Calculated properties

## TaNiP in Pnma, orthorhombic, after r2SCAN structural relaxation, unit cell with b < a < c
r²SCAN results
mean Fermi velocity v_F: 4.70 ×10⁵ m/s

## OH adsorbate on Si(111) with a complete Si–CH3 termination layer, molecularly adsorbed at 0.87 per nm²
r2SCAN+rVV10 results
remark: a bond of the surface opens; some Bader basins are ill defined
q_ads (Bader, net): -0.86 e

## 4H-carborundum in P63mc, hexagonal, calcium substituting for carbon, 4H polytype, hexagonal (h) C site, charge -1, 1 unpaired electron, Ca relaxed off the site, no free-carrier scattering, 1e20 defects/cm³
r2SCAN + T-matrix and Boltzmann transport results
remark: this method missed its lab check on dopants that give free carriers; the defect's scattering is probably a little low; leaves out scattering by the defect's spin or reorientation; rough, as an atom is too loosely held to be harmonic; its structure depends on the supercell's size
mode-averaged phonon-defect scattering rate at 2 THz with only the interatomic force constants (IFCs) perturbed: 0.62 ns⁻¹
mode-averaged phonon-defect scattering rate at 3 THz with only the interatomic force constants (IFCs) perturbed: 120 ns⁻¹
mode-averaged phonon-defect scattering rate at 4 THz with only the interatomic force constants (IFCs) perturbed: 12 ns⁻¹
mode-averaged phonon-defect scattering rate at 6 THz with only the interatomic force constants (IFCs) perturbed: 130 ns⁻¹
mode-averaged phonon-defect scattering rate at 8 THz with only the interatomic force constants (IFCs) perturbed: 200 ns⁻¹
mode-averaged phonon-defect scattering rate at 12 THz with only the interatomic force constants (IFCs) perturbed: 170 ns⁻¹

## H2O2 on free-standing graphene, molecularly adsorbed at 0.77 per nm²
r2SCAN+rVV10 results
adsorption energy, defined as E(adsorbate/surface) − E(surface) − E(free adsorbate): -0.21 eV

## aqueous cleavage of the Sn-O bond of Sn(OH)3-OZn(OH)(H2O)2 (a cluster model of an oxide of In, Ga, Zn or Sn, such as IGZO or ITO) by HCl, with 3 extra explicit solvent waters and 1 molar etchant (already assembled), an alternative to the lowest-lying pathway found, new ligand first attaches to the metal center
ωB97M-V/C-PCM//B3LYP-D4 results
remark: this method missed its lab check; the metal has fewer neighbors than in many solids, so may react far more easily than its film; the metal may hold too few waters; ωB97M-V's barriers on metals are below measured ones; forms with a further bridge, which can be much lower, were left out
activation free energy at 25 °C (largest rise from the reactants or any earlier minimum): 70.2 kJ/mol

## m-zirconium(IV) oxide, aluminum substituting for zirconium, charge 0, spin 1/2, about C1 symmetry, nucleus: Zr with 7 O at 2.05 to 2.32 Å, 2.32 Å from the atom with the most spin
DD-PBE0 on HSE06 geometries results
remark: a lower, rearranged state exists
e²qQ/h (⁹¹Zr): -38.3 MHz
local spin population from Voronoi analysis: -0.011 electrons

## splitting of a free RhHF2 molecule into neutral RhHF and F fragments
CCSD(T)//ωB97X-D3(BJ) results
remark: not checked against measurements
energy required to break the bond at T = 0 K: 3.96 eV

## amorphous 1:2:1 indium-gallium-zinc oxide, O atom (bonded to 3 In and 1 Ga; to 2 In and 1 Ga without the defect; 2.74 Å from the defect) at an O vacancy holding one H (charge -1; as H on metal; the missing O was bonded to 2 In and 1 Ga; nearest metals Ga at 1.6 Å, In at 1.9 Å, In at 2.3 Å, In at 3.2 Å and Zn at 3.3 Å)
r²SCAN results
remark: such values missed their lab check; a learned potential made the glass; metals trap two of the electrons, and in HSE06 such forms are almost never as stable as charge +1
nuclear quadrupole coupling constant C_Q of ¹⁷O: 2.41 MHz
quadrupolar asymmetry: 0.46

## Ga-P cleavage by aqueous acetic acid in a Ga(OH)2(H2O)-PH2 cluster representing GaP, microsolvated by 3 extra waters, 1 mol/L etchant, metal binds the entering ligand first
ωB97M-V/SMD//B3LYP-D4 results
remark: this method missed its lab check; in ωB97M-V/SMD it lies below a neighboring minimum, so is no barrier from that side; includes the metal's uptake of water; the metal may hold too few waters
ΔG‡ for Ga-P bond cleavage via TS3 measured from the separated reactants at 25 °C: -5.7 kJ/mol

## elementary step Si3H8(ads) + F(ads) → SiH3SiH2SiH2(ads) + HF(ads) on C54-TiSi2(111) with Si termination
rev-vdW-DF2 results
Si-H bond length in the transition state (breaking bond): 1.93 angstrom
H-F bond length in the transition state (forming bond): 1.17 angstrom
magnitude of the imaginary vibrational wavenumber at the saddle point, slab kept rigid: 858 cm^-1
net Bader charge of the adsorbate at the transition state: -0.74 e
ΔZPE‡ (forward): -0.06 eV

## (Ca, Si)-codoped AlN in the rocksalt structure (16.7% and 16.7% of cation sites, respectively), fully relaxed, single Al32Ca8Si8N48 SQS
HSE06 on r2SCAN+rVV10 geometries results
remark: this method missed its lab check
theoretical E_gap (counting any defect levels): 4.04 eV

## calcium- and titanium-codoped wurtzite GaN, with 4.17% and 4.17% of cation sites occupied, respectively, cell relaxed to zero stress, single Ga44Ca2Ti2N48 SQS, lowest-energy polarization inversion path found with no imposed uniformity, 48 f.u.
HSE06 on r2SCAN+rVV10 geometries results
theoretical E_gap (at the transition state): 3.05 eV